Computed values

crystal  symmetry  system  method  change in electron potential energy across the fault in the direction of the cation face [eV]
hexagonal SiC  P6_3mc  single-layer Shockley stacking fault, (3,1) in Zhdanov's notation, in the (0001) plane, polytype 4H, Zhdanov numbers along the outward normal of the Si face, biaxially stretched by 2% in-plane  HSE06 on r2SCAN geometries  -0.005